Computed values

At the r2SCAN level, a S dopant on a P site (S(P)) in tetragonal Ga₂PSb in I4̄2d (1 out of 10) shows an a-axis lattice constant of 5.814 Å, a lattice constant c of 11.54 Å, an average bond length at the dopant site (4 nearest neighbors) of 2.478 Å and a ΔV_atom/V_atom of 1.055 %.
At the MACE-MPA-0 (machine-learned potential) level, the (101̄1) facet of rhombohedral RuNi₂Cu₂ in R3̄m (8.8 Å thick) shows a surface energy of 2.0 J m-2.
At the r2SCAN level, the (101̄0) facet of trigonal NiCu₂Zn₃ in P3̄m1 (7.1 Å thick) shows a nearest-neighbor distance averaged over all atoms of 2.446 Å, a z_max − z_min of the slab's atomic positions of 5.543 Å and a shortest interatomic distance d_min of 2.404 Å.
According to MACE-MPA-0 (machine-learned potential), tetragonal Sc₂HfRu₃ in P4/mmm has an average volume per atom of 17 Å3/atom.
According to PBEsol, the (100) facet of tetragonal Sr₂Pd₄As₃ in I4̄m2 (8.5 Å thick) has a computed electronic band gap of 0.0 eV.
At the r²SCAN+SOC level, the (101) facet of tetragonal Zr₂TiZn₃ in P4/mmm (9.2 Å thick) shows a work function Φ of 3.8 eV.
According to PBEsol, the (110) surface of KCuH2 in C2/m (12.5 Å film) has a surface energy of 0.5 J m-2.
At the r2SCAN level, the (010) facet of orthorhombic MoAs₂ in Cmc2₁ (11.7 Å thick) shows an average DOS within approximately ±0.2 eV of the Fermi level of 0.277 states/eV per atom.
According to OFR2, MnNi3 in P63/mmc has an average DOS within approximately ±0.4 eV of the Fermi level of 1.004 states/eV per atom, a degree of spin polarisation around E_F of -15.77 % and a largest local magnetic moment (spin contribution) of 3.436 μ_B. As measured, MnNi3 (phase not stated) has an ordered moment of 3.2 μB (for Mn, ordered alloy, approximate, neutron diffraction and magnetization).
At the HSE06 level, the (112̄0) facet of trigonal SrGa₂Si₂ in P3̄m1 (4.2 Å thick) shows a computed electronic band gap of 0.9 eV.
At the PBEsol level, the (101) surface of RbSrSb in P4/nmm (9.3 Å film) shows an electron affinity (EA) of 1.8 eV.
At the PBEsol+DMFT level, a neutral Pt vacancy (V(Pt)) (site 1 of 5) in tetragonal TaFePt₁₄ in P4/mmm (supercell of 32 atoms) shows a maximum dynamically screened moment of a d shell in the paramagnetic state of 2.955 μ_B and a max. instantaneous d moment of 3.079 μ_B.